Calculated properties

Task: estimate the r2SCAN with half a core hole result for an O atom (neighbours Zn at 1.91 Å (which has 4 O), In at 2.10 Å (5 O), Zn at 2.10 Å (4 O), In at 2.22 Å (5 O)) in low-density amorphous InGaZnO4 (5.24 g/cm³) (undefected host, quenched structure no. 4, broadening width 1 eV, energies corrected to reproduce the experimental peak in ZnO) (remark: such values missed their lab check; a learned potential made the glass).
Answer: O K-edge absorption onset at a cross section of 0.25 Mb 531.83 eV, O K-edge XAS centroid (528–548 eV) 538.78 eV, photon energy of the 1st of 3 absorption maxima at the oxygen K edge 533.8 eV, O K-edge photoabsorption peak location (no. 2 of 3) 538.2 eV and energy position of peak 3 of 3 in the O K-edge absorption spectrum 543.7 eV